[r²SCAN] oxygen vacancy near the GeO₂/Ge(111) interface, interface 1, depth 3.6 Å into a-GeO₂, 2 germanium neighbors (remark: one site in one model; shallow levels aren't counted): single stable charge state over the full range of EF in the Ge gap = 0.00 e